Computed values

GLLB-SC predicts that NbTaO5 (Cm) has an electron effective mass of 0.97 electron masses.
WC predicts that a two-dimensional structure of Sc2SeTe2 (+2.4% uniaxial strain in its plane, at right angles to a shortest lattice vector) (remark: doubtful) has an electron effective mass of 0.51 electron masses.
LDA gives cubic antimony trioxide (+1% biaxial strain in the (001) plane) an electron effective mass of 0.80 electron masses.
r²SCAN predicts that wurtzite cadmium sulfide (P63mc) (+6.75% shear strain between [11-20] and [0001]) has an electron effective mass of 0.16 electron masses. Experimentally, unstrained CdS (P63mc) has an electron mass of 0.21 m_e (average weighted mass).
PBE+D3 gives ordered ZnS0.875Se0.125 (P3m1) an electron effective mass of 0.18 electron masses.
PBE+D3 gives Ge2N2O (Cmc21) (-1.2% uniaxial strain along [001]) an electron effective mass of 0.33 electron masses.
r²SCAN+D4 gives lanthanum aluminate (Imma) (+3.6% biaxial strain in the (001) plane) an electron effective mass of 0.67 electron masses.
GGA-PBEsol gives AgScSe2 (R3m) (on the lattice of ScAgS2) (remark: doubtful: the gap is so narrow that the bands may be inverted) an electron effective mass of 0.50 electron masses.
mBJ predicts that ordered Sn0.75Si0.25O2 (R-3) (+2% uniaxial strain along [11-20]) has an electron effective mass of 0.25 electron masses.
r²SCAN predicts that lithium disilicate (Ccc2) has an electron effective mass of 0.55 electron masses.
r²SCAN gives TiSnO3 (Amm2) (at 2.5 GPa) an electron effective mass of 1.02 electron masses.
GGA-PBEsol predicts that ordered Hf0.5Zr0.5O2 (P21) (-3.6% biaxial strain in the (001) plane) has an electron effective mass of 1.61 electron masses.